Calculated properties

According to PBEsol ΔSCF on r²SCAN+rVV10 geometries, a C atom (bonded to 3 H and N; one of 5 alike) of intact adsorbed HfCp(NMe2)3 on clean m-HfO2(-111) (adsorbed at an areal density of 0.76/nm²) (remark: its lab check passed, but had no case like this) has a core-level C 1s binding energy (from the vacuum level of the adsorbate-free surface, calibrated to one measured line) of 290.20 eV.
According to r²SCAN ΔSCF on r²SCAN+rVV10 geometries, a C atom (in C13H17HfO; bonded to H, 2 C and Hf; one of 8 alike) of the adsorbed product of the step O-H* + Hf(MeCp)2Me(OMe) → O-Hf(MeCp)2(OMe)* + CH4 on hydroxylated α-cristobalite SiO2(101) (single silanols, 4.9 OH/nm²) (adsorbed at an areal density of 0.61/nm²) (remark: its lab check passed, but had no case like this; the product may have lower forms) has a core-level C 1s binding energy (from the vacuum level of the adsorbate-free surface, calibrated to one measured line) of 290.11 eV.